1. monoclinic ZrO₂, F_O-Cl_O associate, charge +1, spin 1/2, on the O site with 3 Zr at a mean 2.09 Å and the O site with 3 Zr at a mean 2.09 Å, about C1 symmetry, nucleus: Zr with 7 O at 2.05 to 2.26 Å, 3.23 Å from the atom with the most spin: r2SCAN on HSE06 geometries (remark: hardly checked against measurements for such a metal; the orbital term is left out, and may be large; the isotropic part lacks core polarization; in a test radical the isotropic part was over 25% off the all-electron value) axial ⁹¹Zr hyperfine coupling b (A∥ = a + 2b) -0.95 MHz
2. HfZrO₄ (Pc, monoclinic), Hᵢ-W_Hf associate, polar orthorhombic phase, Hf and Zr in alternate (001) planes, charge -2, spin 1/2, about C1 symmetry, nucleus: Zr with 7 O at 2.05 to 2.22 Å, 3.44 Å from the atom with the most spin: DD-PBE0 on HSE06 geometries (remark: hardly checked against measurements for such a metal; the isotropic part lacks core polarization) axial ⁹¹Zr hyperfine coupling b (A∥ = a + 2b) -0.56 MHz
3. HfO2 (Pca21), Sc on Hf's site next to Zr on Hf's site, charge 0, spin 1/2, about C1 symmetry, nucleus: Zr with 7 O at 2.02 to 2.29 Å, part of the defect, 3.73 Å from the atom with the most spin: HSE06 (remark: the electron may be partly the host's own; the isotropic part lacks core polarization) axial ⁹¹Zr hyperfine coupling b (A∥ = a + 2b) -0.14 MHz